Calculated properties

r2SCAN meta-GGA run on intermetallic LaCo (space group P6₃/mmc, hexagonal) finished: d ln M/d ln V = 1.46, inverse volume compressibility = 57.7 GPa
r2SCAN meta-GGA run on intermetallic Fe₂Rh₃ (space group I4/mmm, tetragonal) finished: d ln M/d ln V = 0.27, inverse volume compressibility = 218 GPa
r2SCAN+rVV10 run on strontium cobalt zinc phosphide SrCoZnP (space group P4/nmm, tetragonal) finished: d ln M/d ln V = 2.25, inverse volume compressibility = 59.4 GPa
r2SCAN+U run on barium nickel iron oxide Ba₄NiFe₃O₁₂ (space group R3̄m, rhombohedral) finished: d ln M/d ln V = 0.20, inverse volume compressibility = 126 GPa